crystal & system & functional & result \\
\hline
low quartz (SiO2) & Li at an interstitial site neighboring a C substitutional on Si, charge 0, spin 1/2, about C1 symmetry, nucleus: O with 1 C at 1.40 Å, 1 Si at 1.66 Å and 1 Li at 1.98 Å, 1.4 Å from the atom with the most spin & HSE06 hybrid DFT & ¹⁷O Fermi contact term -20.4 MHz; A_dip(¹⁷O) (A∥ = A_iso + 2A_dip) -13.6 MHz; oxygen-17 quadrupole coupling constant (QCC) -9.06 MHz; η_Q 0.59; local spin population from Voronoi analysis 0.069 electrons; l = 0 projected spin population in the atom's PAW sphere 0.002 electrons \\
baddeleyite-type HfO2 & Cu at an interstitial site neighboring a Ba substitutional on Hf, charge +1, spin 1, about C1 symmetry, nucleus: O with 1 Cu at 1.93 Å and 3 Hf at 2.11 to 2.22 Å, 1.93 Å from the atom with the most spin & PBEsol on HSE06 geometries & ¹⁷O Fermi contact term -16.8 MHz; A_dip(¹⁷O) (A∥ = A_iso + 2A_dip) -9.48 MHz; oxygen-17 quadrupole coupling constant (QCC) -3.61 MHz; local spin population from Voronoi analysis 0.114 electrons \\